Calculated properties

With r2SCAN+rVV10, we obtain for a neutral vacant cadmium site (site 2 of 2) in Cd<sub>3</sub>SnTe<sub>4</sub> [I-42m] (32-atom cell) a theoretical largest gap near E<sub>F</sub> of 0.762 eV and a theoretical E<sub>gap</sub> (HOMO-LUMO) of 0.000 eV.
Calculations on Ge substituting for Sb in K2Li4AsSb [Pmm2] (1 in 4) with HSE06 yield a theoretical E<sub>gap</sub> (HOMO-LUMO) of 0.586 eV, a net spin magnetisation per cell of 0.999 μ_B and a max. atomic spin moment m<sub>s</sub> of 0.256 μ_B.
Calculations on gold at the ruthenium position in ruthenium oxide (RuO<sub>2</sub>) [Pa-3] (1 in 16) with PBEsol yield a DOS near E<sub>F</sub> (about ±0.4 eV) of 0.500 states/eV per atom.
Calculations on a neutral Se vacancy (site 3 of 3) in Mo2SSe3 [Pmm2] (48-atom cell) with LDA yield a theoretical largest gap near E<sub>F</sub> of 0.625 eV and a theoretical E<sub>gap</sub> (HOMO-LUMO) of 0.625 eV.
Calculations on gold at the silver position (next to 5 Ag and 7 Pt) in Pt<sub>7</sub>Ag<sub>5</sub> [P2/m] (1 in 10) with r2SCAN yield a lattice parameter a of 6.334 Å, a b of 3.985 Å, a lattice constant c of 7.984 Å, a mean dopant-site bond length (CN = 12) of 2.837 Å and an atomic volume change ΔΩ/Ω<sub>0</sub> of 0.106 %.
With PBEsol, we obtain for a neutral Ba vacancy in BaYIn2 [P4/mmm] (32-atom cell) a DOS near E<sub>F</sub> (about ±0.4 eV) of 0.667 states/eV per atom.
Calculations on a (010)-oriented surface of GaAlS<sub>2</sub>Se [Cm] (7.5 Å film) with WC yield an E<sub>vac</sub> − E<sub>CBM</sub> of 3.7 eV.
Calculations on tribarium silicate (Ba<sub>3</sub>SiO<sub>5</sub>) [I4/mcm] with HSE12 yield a theoretical largest gap near E<sub>F</sub> of 5.425 eV and a theoretical E<sub>gap</sub> (HOMO-LUMO) of 5.425 eV.
Calculations on Hf<sub>3</sub>MnN [Cmcm] with PBEsol yield a formation energy of -0.8 eV/atom.
With HSE12s, we obtain for a neutral vacant gallium site in Ca<sub>3</sub>Pd<sub>2</sub>Ga<sub>3</sub>Ge [P31m] (27-atom cell) a DOS near E<sub>F</sub> (about ±0.4 eV) of 0.331 states/eV per atom.
With OFR2, we obtain for a neutral germanium-on-vanadium antisite (13-fold site) in V<sub>6</sub>Ge<sub>2</sub>P [P31m] (27-atom cell, from the pure elements) (remark: doubtful: it includes the strain energy of another functional's geometry) an energy of formation of 2.0 eV.
Calculations on cobalt at the iridium position in MnIrPtGa [I-4m2] (1 in 8) with r2SCAN yield a DOS near E<sub>F</sub> (about ±0.4 eV) of 0.270 states/eV per atom, a spin polarisation near the Fermi level of -8.29 %, a net spin magnetisation per cell of 0.545 μ_B and a max. atomic spin moment m<sub>s</sub> of 3.960 μ_B.
With PBEsol, we obtain for a (10-10)-oriented surface of HfCrP [P-62m] (17.0 Å film) a DOS near E<sub>F</sub> (about ±0.2 eV) of 0.673 states/eV per atom, a spin polarisation near the Fermi level of -11.94 % and a max. atomic spin moment m<sub>s</sub> of 1.803 μ_B.
With HSE06, we obtain for a (001)-oriented surface of Zr<sub>2</sub>NiCu [P2<sub>1</sub>/m] (5.9 Å film) (remark: doubtful: it includes the strain energy of another functional's geometry) a surface energy per unit area of 2.1 J m⁻².
Calculations on a (0001)-oriented surface of Pt<sub>2</sub>Cu [P6<sub>3</sub>/mmc] (19.7 Å film) with PET-OMat-S (machine-learned potential) yield a surface energy per unit area of 1.0 J m⁻².
Calculations on tellurium at the arsenic position in In<sub>2</sub>Al<sub>2</sub>P<sub>3</sub>As [Fmm2] (1 in 4) with r2SCAN yield a substitutional energy of 1.3 eV.